La3AsSe3 [R3c] | r²SCAN | density 6.37 g/cm³ | energy above competing phases -13 meV/atom | cohesive energy 5.39 eV/atom
pyrochlore aluminum trifluoride | r²SCAN | density 2.50 g/cm³ | energy above competing phases 19 meV/atom | cohesive energy 5.40 eV/atom [measured: AlF3 (R-3c): cohesive energy 510 kcal/mol, or 5.53 eV per atom (298 K); AlF3 (trigonal, R-3c): density 3.1 g/cm³]
Ta3Nb5GaGe7As8 [Pm] | r²SCAN | density 8.92 g/cm³ | energy above competing phases 23 meV/atom | cohesive energy 5.02 eV/atom | states at Fermi level 0.30 per eV per atom
Co$_{3}$NiPt$_{4}$ [P4mm] | r²SCAN | density 16.01 g/cm³ | energy above competing phases 54 meV/atom | cohesive energy 5.28 eV/atom | states at Fermi level 0.67 per eV per atom
Ge(SeO$_{3}$)(TeO$_{3}$) [P2$_{1}$3] | r2SCAN+rVV10 | density 5.11 g/cm³ | energy above competing phases 4 meV/atom | cohesive energy 4.20 eV/atom
Sc3Ir2Si3 [Cmcm] | r²SCAN | density 7.51 g/cm³ | energy above competing phases 40 meV/atom | cohesive energy 6.15 eV/atom | states at Fermi level 0.41 per eV per atom
calciotantite (CaTa$_{4}$O$_{11}$) | r²SCAN | density 7.58 g/cm³ | energy above competing phases -13 meV/atom | cohesive energy 7.29 eV/atom [measured: density 7.54 g/cm³ (calciotantite)]
Ti$_{14}$W$_{4}$B$_{4}$C$_{17}$ [P-3m1] | r²SCAN | density 7.10 g/cm³ | energy above competing phases 78 meV/atom | states at Fermi level 0.14 per eV per atom
Pt$_{3}$AgSn$_{4}$ [P-3m1] | r²SCAN | density 11.49 g/cm³ | energy above competing phases 68 meV/atom | cohesive energy 4.52 eV/atom | states at Fermi level 0.34 per eV per atom
CuCr$_{2}$N$_{3}$ [R-3m] | r²SCAN | density 5.83 g/cm³ | energy above competing phases 259 meV/atom | cohesive energy 4.52 eV/atom | states at Fermi level 0.55 per eV per atom
copper(I) tetracyanoborate [P-43m] | r2SCAN+rVV10 | density 1.91 g/cm³ | energy above competing phases 516 meV/atom | cohesive energy 5.82 eV/atom [measured: density 1.94 g/cm³ (experimental density, not X-ray)]
RuIrZn$_{6}$ [Cmcm] | r²SCAN | density 10.55 g/cm³ | cohesive energy 2.99 eV/atom | states at Fermi level 0.292 per eV per atom
WNiP [P-62m] | r²SCAN | density 12.46 g/cm³ | energy above competing phases 54 meV/atom | cohesive energy 5.68 eV/atom | states at Fermi level 0.80 per eV per atom
NiAuSn$_{8}$ [C222] | r²SCAN | density 8.31 g/cm³ | energy above competing phases 89 meV/atom | cohesive energy 3.41 eV/atom | states at Fermi level 0.36 per eV per atom
silver orthovanadate [I-42m] | r²SCAN | density 6.00 g/cm³ | energy above competing phases 37 meV/atom | cohesive energy 4.31 eV/atom
Sr$_{3}$Ni$_{4}$ [P-3m1] | r2SCAN+rVV10 | density 4.60 g/cm³ | energy above competing phases 3 meV/atom | cohesive energy 3.66 eV/atom | states at Fermi level 0.59 per eV per atom
Mg$_{7}$Nb$_{18}$O$_{36}$ [Pm] | GGA-PBEsol | density 5.70 g/cm³ | energy above competing phases 55 meV/atom | states at Fermi level 0.18 per eV per atom
BaPdSi [P2$_{1}$3] | r²SCAN | density 6.00 g/cm³ | energy above competing phases -108 meV/atom | cohesive energy 4.41 eV/atom | states at Fermi level 0.22 per eV per atom
MnFeNi$_{4}$Rh$_{2}$ [I4/mmm] | r²SCAN | density 9.53 g/cm³ | energy above competing phases 30 meV/atom | cohesive energy 4.83 eV/atom | states at Fermi level 0.72 per eV per atom
gadolinium(III) oxide [R-3m] | r²SCAN | density 8.45 g/cm³ | cohesive energy 6.93 eV/atom [measured: Gd2O3 (cubic, Ia-3): density 7.618 g/cm³]
KLaTiOF$_{6}$ [P2$_{1}$] | r²SCAN | density 3.98 g/cm³ | energy above competing phases 86 meV/atom | cohesive energy 5.56 eV/atom
CaMg$_{3}$Se$_{4}$ [P4/mmm] | r2SCAN+rVV10 | density 4.08 g/cm³ | energy above competing phases 38 meV/atom | cohesive energy 3.96 eV/atom
Ta$_{3}$Au$_{2}$B$_{4}$ [Immm] | r²SCAN | density 15.08 g/cm³ | cohesive energy 6.69 eV/atom | states at Fermi level 0.33 per eV per atom
Ba$_{2}$PtAu$_{2}$ [Amm2] | r²SCAN | density 9.72 g/cm³ | energy above competing phases 47 meV/atom | cohesive energy 4.12 eV/atom | states at Fermi level 0.40 per eV per atom
LaBi$_{8}$Fe$_{7}$(BO$_{3}$)$_{16}$ [P-1] | r2SCAN+U | density 5.87 g/cm³
Ca$_{5}$Mg$_{4}$N$_{6}$ [P2$_{1}$/c] | r²SCAN | density 2.91 g/cm³ | energy above competing phases 67 meV/atom | cohesive energy 3.97 eV/atom
La2Mo2O7 [Pnnm] | r2SCAN+U | density 6.56 g/cm³ | energy above competing phases 67 meV/atom
copper silver selenide [Cmcm] | r²SCAN | density 6.92 g/cm³ | energy above competing phases 42 meV/atom | cohesive energy 3.21 eV/atom [measured: AgCuSe (eucairite): density 7.91 g/cm³ (X-ray density from cell)]
BiO(IO3) [Pca21] | r2SCAN+D4 | density 7.47 g/cm³ | energy above competing phases -41 meV/atom
Ti$_{2}$Ni$_{4}$AlGe [P4/mmm] | r²SCAN | density 7.19 g/cm³ | energy above competing phases 73 meV/atom | cohesive energy 4.99 eV/atom | states at Fermi level 0.79 per eV per atom
Pd$_{5}$B$_{2}$ [C2/c] | GGA-PBEsol | density 10.82 g/cm³ | energy above competing phases -5 meV/atom | states at Fermi level 0.33 per eV per atom [measured: density 10.684 g/cm³ (X-ray)]
Hf$_{7}$B$_{10}$N$_{2}$ [P-6m2] | r²SCAN | density 11.82 g/cm³ | energy above competing phases 21 meV/atom | cohesive energy 7.33 eV/atom | states at Fermi level 0.15 per eV per atom